Computed values

crystal & symmetry & measured & functional & ΔE_f [eV atom⁻¹] \\
\hline
IrSi (iridium monosilicide) & #62 & formation enthalpy -128 kJ/mol (298 K) & r2SCAN & -0.73 \\